Q: What does r2SCAN+U shifted to the HSE06 gap give for Ba2NiPoO6 (space group C2/m)?
A: The computed onset above band gap is 0.34 eV, the onset of direct absorption at 10 per μm is 2.92 eV, the direct absorption at 589 nm is 0.00 per μm and the efficiency of an ideal solar cell 0.5 μm thick by direct absorption is 11.7 %.

Task: estimate the r2SCAN+rVV10 result for CrLiRbTe$_3$ (space group P2$_1$/m).
Answer: magnetic moment 0.45 μB per atom